Calculated properties

Formula  Symmetry  Case  Theory  Remark  WF [eV]
BaNi3  R-3m  (11-20) surface, 4.1 Å film  r2SCAN meta-GGA  -  3.32
AgRh₂Si(110)  P4/mmm, #123  thickness t = 8.1 Å  DFT (PBEsol)  -  4.93
NiPd₅(101)  P4/mmm, #123  thickness t = 7.9 Å  DFT (PBEsol)  -  4.94
Mo₄WNb(100)  Cmm2, #35  thickness t = 9.5 Å  mBEEF  -  3.95
CuAg₃La₄(110)  P4/mmm, #123  thickness t = 5.2 Å  HSE06 hybrid DFT  -  2.76
SnPd₅Te₂  -  two-dimensional (2D) nanosheet  SOGGA  -  4.28
Ti6Ga2C  Fm-3m  (111) surface, 18.7 Å film  r2SCAN meta-GGA  doubtful  4.15
Zr₂BN(001)  Cmcm, #63  thickness t = 12.7 Å  DFT (PBEsol)  -  3.27
Al₄Au₃Ca₂Si₂(110)  Cmmm, #65  thickness t = 12.2 Å  vdW-DF-cx  -  3.81
In3Se4  -  sheet  r2SCAN+rVV10  doubtful  5.14
La₂SrP(112̄0)  R3m, #160  thickness t = 6.1 Å  DFT (PBEsol)  -  2.61
NiIrScY(110)  F4̄3m, #216  thickness t = 9.2 Å  r2SCAN meta-GGA  -  3.45
AgAuPd(100)  C2, #5  thickness t = 4.6 Å  r2SCAN meta-GGA  doubtful  5.07
SnGeTe₃  P3̄1m, #162  two-dimensional (2D) nanosheet, 3L  HISS  -  5.15
TaPd8  I4/mmm  (100) surface, 4.1 Å film  BLYP  -  4.27
SnInCu₆(112̄0)  P6̄m2, #187  thickness t = 5.4 Å  DFT (PBEsol)  -  4.45
BiY₄Te₃(100)  I4/mmm, #139  thickness t = 6.1 Å  DFT (PBEsol)  -  3.53
AgMgSr(100)  P4/nmm, #129  thickness t = 9.1 Å  DFT (PBEsol)  -  3.04
ZnW₂Ti₃  -  (110) surface slab, ≈9-Å-thick layer  r2SCAN meta-GGA  -  4.74
InZr₅(100)  Cmmm, #65  thickness t = 4.4 Å  HSE06 hybrid DFT  -  3.51
Pd₃S₂(101̄1)  R32, #155  thickness t = 17.5 Å  r2SCAN+SOC  -  4.89
V₂TaN(001)  C2/m, #12  thickness t = 8.4 Å  DFT (PBEsol)  -  3.71
BiSnAu₂In(010)  C2/m, #12  thickness t = 4.4 Å  DFT-LDA  -  4.10
MoMnFeGa  F-43m  (110) surface, 4.1 Å film  DFT (PBEsol)  -  4.84
WNb(111)  Fd3̄m, #227  thickness t = 14.8 Å  DFT (PBEsol)  -  3.66
In₂CuPd₈  -  (100) surface slab, roughly 13 angstroms thick, using the ordered phase's crystallographic axes, outermost indium atoms replaced by silver  DFT (PBEsol)  -  4.78
PtGdP  -  (112̄0) surface slab, ≈10-Å-thick layer  HSE06 hybrid DFT  -  4.01
Ti6RuFe  I4/mmm  (100) surface, 10.6 Å film  HSE06 hybrid DFT  -  4.16
Pt2AuSn4  -  (0001) film, about 9 Å thick (on the ordered crystal's own axes), with Si for the outermost Sn  DFT (PBEsol)  -  4.83
PdV₄(010)  Fmmm, #69  thickness t = 4.2 Å  r2SCAN+D3(BJ)-ATM  -  4.71
GaCu₄Te₅(112̄0)  R3m, #160  thickness t = 8.3 Å  DFT (PBEsol)  -  4.94
Cu4ZnAl  C2/m  (010) surface, 3.5 Å film  HSE06 hybrid DFT  -  4.42